According to HSE06+rVV10 on r2SCAN+rVV10 geometries, single Cr atom on freestanding pristine monolayer 1T-HfSe₂ (remark: the same calculation in r2SCAN+rVV10 missed its lab check; may not be converged) has a relative energy of the permeation transition state (reference: isolated atom) of 0.79 eV. According to HSE06+rVV10 on r2SCAN+rVV10 geometries, one K atom on free-standing monolayer 1H-MoTe2 with two Te vacancies, one in each face and as close as they can be (remark: the same calculation in r2SCAN+rVV10 missed its lab check; the highest hop lies on one face, not in the crossing) has a relative energy of the permeation transition state (reference: isolated atom) of -0.26 eV and an energy of the penetration transition state referenced to the adatom on the pristine sheet of 1.30 eV. According to rev-vdW-DF2 on r2SCAN+rVV10 geometries, a pristine free-standing h-BN monolayer with one O atom on its surface (remark: r2SCAN+rVV10 missed the one such barrier measured; bonds of the sheet break open; partly strain, at r2SCAN+rVV10's lattice constant) has a transition-state energy ETS for penetration (isolated-atom reference) of 1.63 eV and an energy relative to ½ O2 (at the transition state for passing through) of 4.69 eV. At the HSE06+rVV10 on r2SCAN+rVV10 geometries level, isolated Cu atom on substrate-free 1H-WS₂ single layer with two side-by-side through-thickness S divacancies (remark: the same calculation in r2SCAN+rVV10 missed its lab check) shows a relative energy of the permeation transition state (reference: isolated atom) of -1.01 eV and an energy of the penetration transition state referenced to the adatom on the pristine sheet of -0.05 eV. According to r2SCAN+rVV10, single Ta adatom on a free-standing pristine hexagonal SiO₂ bilayer (remark: this method missed its lab check; a lower path may be missing) has a relative energy of the permeation transition state (reference: isolated atom) of 0.42 eV and a transition-state energy for passing through the sheet, relative to bulk Ta of 8.72 eV. At the RPBE on r2SCAN+rVV10 geometries level, one Ga atom on a free-standing octahedral (1T) HfS₂ monolayer missing one S atom from the upper face and a nearest S atom from the lower face (remark: the same calculation in r2SCAN+rVV10 missed its lab check; may not be converged) shows a relative energy of the permeation transition state (reference: isolated atom) of -0.99 eV and an energy of the penetration transition state referenced to the adatom on the pristine sheet of 0.84 eV. According to r2SCAN+rVV10, one Zr atom on a free-standing octahedral (1T) HfS₂ monolayer missing one S atom from the upper face and a nearest S atom from the lower face (remark: this method missed its lab check; includes a lasting relaxation of the sheet) has a relative energy of the permeation transition state (reference: isolated atom) of -3.49 eV, a transition-state energy for passing through the sheet, relative to bulk Zr of 2.47 eV and an energy of the penetration transition state referenced to the adatom on the pristine sheet of 1.29 eV. According to r2SCAN+rVV10, single Ni atom on freestanding pristine monolayer 1T-HfSe₂ (remark: this method missed its lab check; may not be converged) has a relative energy of the permeation transition state (reference: isolated atom) of -2.21 eV and a transition-state energy for passing through the sheet, relative to bulk Ni of 2.64 eV. According to rev-vdW-DF2 on r2SCAN+rVV10 geometries, Ta adatom on freestanding 1T-PtSe₂ (monolayer) with an isolated Pt vacancy (remark: the same calculation in r2SCAN+rVV10 missed its lab check; may not be converged; the atom pulls one of the sheet's from its place) has a relative energy of the permeation transition state (reference: isolated atom) of -8.13 eV. According to RPBE on r2SCAN+rVV10 geometries, one Cu atom on a free-standing trigonal-prismatic (1H) WSe₂ monolayer missing one Se atom from its upper face (remark: the same calculation in r2SCAN+rVV10 missed its lab check; the path crosses beside the opening) has a relative energy of the permeation transition state (reference: isolated atom) of 1.69 eV and an energy of the penetration transition state referenced to the adatom on the pristine sheet of 2.13 eV. At the HSE06+rVV10 on r2SCAN+rVV10 geometries level, single Sb adatom on a free-standing pristine hexagonal SiO₂ bilayer (remark: the same calculation in r2SCAN+rVV10 missed its lab check; the top is a crossing of two electronic states) shows a relative energy of the permeation transition state (reference: isolated atom) of 2.45 eV. At the rev-vdW-DF2 on r2SCAN+rVV10 geometries level, isolated tin atom on a free-standing hexagonal BN monolayer with a single boron vacancy (remark: the same calculation in r2SCAN+rVV10 missed its lab check; the path didn't fully converge) shows a relative energy of the permeation transition state (reference: isolated atom) of -3.77 eV and an energy of the penetration transition state referenced to the adatom on the pristine sheet of -3.26 eV. According to HSE06+rVV10 on r2SCAN+rVV10 geometries, one tantalum atom on an unsupported 1T-phase PtS₂ monolayer with one sulfur vacancy on the upper side (remark: the same calculation in r2SCAN+rVV10 missed its lab check; may not be converged) has a relative energy of the permeation transition state (reference: isolated atom) of -4.28 eV. At the r2SCAN+rVV10 level, one Bi atom on free-standing monolayer 1H-WS2 with two S vacancies, one in each face and as close as they can be (remark: this method missed its lab check) shows a relative energy of the permeation transition state (reference: isolated atom) of 3.07 eV, a transition-state energy for passing through the sheet, relative to bulk Bi of 5.62 eV and an energy of the penetration transition state referenced to the adatom on the pristine sheet of 3.35 eV. According to rev-vdW-DF2 on r2SCAN+rVV10 geometries, single Ca atom on free-standing ML 1H-MoS₂ with an in-plane S divacancy, both vacancies in the top face at adjacent sites (remark: the same calculation in r2SCAN+rVV10 missed its lab check) has a relative energy of the permeation transition state (reference: isolated atom) of 2.25 eV and an energy of the penetration transition state referenced to the adatom on the pristine sheet of 3.60 eV. According to RPBE on r2SCAN+rVV10 geometries, one Ni atom on free-standing monolayer h-BN with a single B vacancy, at 6% biaxial tension (remark: the same calculation in r2SCAN+rVV10 missed its lab check; the top is a crossing of two electronic states) has a relative energy of the permeation transition state (reference: isolated atom) of -7.24 eV and an energy of the penetration transition state referenced to the adatom on the pristine sheet of -6.36 eV. At the r2SCAN+rVV10 level, lone Hf atom on a substrate-free pristine 1H-WS₂ single layer (remark: this method missed its lab check) shows a relative energy of the permeation transition state (reference: isolated atom) of 1.10 eV and a transition-state energy for passing through the sheet, relative to bulk Hf of 7.79 eV. At the HSE06+rVV10 on r2SCAN+rVV10 geometries level, lone Sn atom on a substrate-free pristine 1H-MoTe₂ single layer (remark: the same calculation in r2SCAN+rVV10 missed its lab check; the top is a crossing of two electronic states) shows a relative energy of the permeation transition state (reference: isolated atom) of 0.79 eV. According to r2SCAN+rVV10, one Li atom on a free-standing octahedral (1T) HfS₂ monolayer missing one S atom from the upper face and a nearest S atom from the lower face (remark: this method missed its lab check) has a relative energy of the permeation transition state (reference: isolated atom) of -0.52 eV, a transition-state energy for passing through the sheet, relative to bulk Li of 1.10 eV and an energy of the penetration transition state referenced to the adatom on the pristine sheet of 2.31 eV. According to RPBE on r2SCAN+rVV10 geometries, lone V atom on a substrate-free pristine 1H-WS₂ single layer (remark: the same calculation in r2SCAN+rVV10 missed its lab check) has a relative energy of the permeation transition state (reference: isolated atom) of 1.63 eV. At the RPBE on r2SCAN+rVV10 geometries level, one Mo atom on free-standing monolayer 1H-WS2 with a vacancy of one W and three of its S neighbours (cut from the upper face) (remark: the same calculation in r2SCAN+rVV10 missed its lab check; the top is a crossing of two electronic states) shows a relative energy of the permeation transition state (reference: isolated atom) of -6.12 eV and an energy of the penetration transition state referenced to the adatom on the pristine sheet of -5.81 eV. At the r2SCAN+rVV10 level, single Sb atom on free-standing monolayer 1H-MoSe₂ with a single Mo vacancy (remark: this method missed its lab check; the top is a crossing of two electronic states) shows a relative energy of the permeation transition state (reference: isolated atom) of -1.66 eV, a transition-state energy for passing through the sheet, relative to bulk Sb of 1.14 eV and an energy of the penetration transition state referenced to the adatom on the pristine sheet of -1.37 eV. According to r2SCAN+rVV10, Cr adatom on free-standing graphene with a divacancy having 4 edge C atoms substituted by O (remark: this method missed its lab check; may not be converged) has a relative energy of the permeation transition state (reference: isolated atom) of -0.45 eV, a transition-state energy for passing through the sheet, relative to bulk Cr of 3.29 eV and an energy of the penetration transition state referenced to the adatom on the pristine sheet of -0.04 eV. According to HSE06+rVV10 on r2SCAN+rVV10 geometries, Fe single atom on pristine InSe monolayer, free-standing (remark: the same calculation in r2SCAN+rVV10 missed its lab check; may not be converged) has a relative energy of the permeation transition state (reference: isolated atom) of -0.67 eV. According to rev-vdW-DF2 on r2SCAN+rVV10 geometries, Hf adatom on free-standing graphene with a divacancy having 4 edge C atoms substituted by O (remark: the same calculation in r2SCAN+rVV10 missed its lab check) has a relative energy of the permeation transition state (reference: isolated atom) of -4.38 eV and an energy of the penetration transition state referenced to the adatom on the pristine sheet of -2.77 eV. According to HSE06+rVV10 on r2SCAN+rVV10 geometries, one Ti atom on a free-standing octahedral (1T) PtS₂ monolayer missing one S atom from the upper face and a nearest S atom from the lower face (remark: the same calculation in r2SCAN+rVV10 missed its lab check; may not be converged; the empty opening is metastable) has a relative energy of the permeation transition state (reference: isolated atom) of -5.55 eV. At the HSE06+rVV10 on r2SCAN+rVV10 geometries level, single Ru atom on suspended pristine graphene, 2% biaxial tension applied (remark: the same calculation in r2SCAN+rVV10 missed its lab check; the saddle is unconfirmed) shows a relative energy of the permeation transition state (reference: isolated atom) of 6.62 eV. At the rev-vdW-DF2 on r2SCAN+rVV10 geometries level, single Ti atom on freestanding graphene containing a C monovacancy at 4% biaxial tension (remark: the same calculation in r2SCAN+rVV10 missed its lab check; the saddle is unconfirmed) shows a relative energy of the permeation transition state (reference: isolated atom) of -6.31 eV and an energy of the penetration transition state referenced to the adatom on the pristine sheet of -4.13 eV. According to HSE06+rVV10 on r2SCAN+rVV10 geometries, lone Ta atom on a substrate-free pristine 1H-WSe₂ single layer (remark: the same calculation in r2SCAN+rVV10 missed its lab check; the highest hop lies on one face, not in the crossing) has a relative energy of the permeation transition state (reference: isolated atom) of -1.48 eV. At the r2SCAN+rVV10 level, lone Re atom on a substrate-free pristine 1H-WSe₂ single layer (remark: this method missed its lab check; a second code binds it more weakly) shows a relative energy of the permeation transition state (reference: isolated atom) of -0.77 eV. At the rev-vdW-DF2 on r2SCAN+rVV10 geometries level, single Li atom on freestanding 1H-WSe₂ monolayer with an Se divacancy formed by removing the top and bottom Se atoms of one column (remark: the same calculation in r2SCAN+rVV10 missed its lab check; the path crosses beside the opening) shows a relative energy of the permeation transition state (reference: isolated atom) of 1.35 eV and an energy of the penetration transition state referenced to the adatom on the pristine sheet of 2.38 eV. According to r2SCAN+rVV10, one F atom on free-standing graphene with a six-atom hole (one ring) whose 6 rim atoms each carry one H (remark: not checked against measurements; roughly relaxed, and needn't be a minimum or a saddle) has an energy relative to the free atom (held at the neck of the widest channel) of -2.67 eV.